Simulation summary

RuSnPb7 in P-6 / HISS (remark: doubtful: the cell and its end members may not have kept one structure) / ΔE_mix vs. P-62m RuSn8 and P-62m RuPb8: 30.54 meV per atom